rhombohedral Ca4PdO6(11-20) surface (space group R-3c, rhombohedral), Ca2O2 termination above Ca by DFT-r2SCAN -> Δz of surface O (positive away from the slab center) -0.03 Å, Δz of surface Ca (positive away from the slab center) -0.25 Å
Si, Ga-Fe pair (Ga(Si)–Fe(i)) by DFT-r2SCAN -> donor level (+1/0) above Ev 0.03 eV